Stillinger-Weber (force field) run on ZnCd₂SSe₂ in I4̄m2 finished: bulk modulus = 60 GPa
GFN1-xTB (tight binding) run on Nb2MoReSeS7, sheet, +3% biaxial strain in its plane finished: density of states within about 0.2 eV of the Fermi level = 0.503 states/eV per atom, energy relative to the unstrained cell = 14.11 meV/atom, mean in-plane stress, positive in tension = 2.381 N/m
HSE06@PBE run on LiSbS₂ in R3̄m finished: computed band gap = 1.43 eV
MACE-MPA-0 (machine-learned potential) run on SnTaCa₂O₆ in P4/mmm finished: formation energy = -2.55 eV per atom